When NaFeSn₂O₆ in C2/c (ε_biax = +1.6% in the (001) plane) is calculated with r²SCAN (remark: not the ground state), the mean atomic volume is 14.0 Å³ per atom.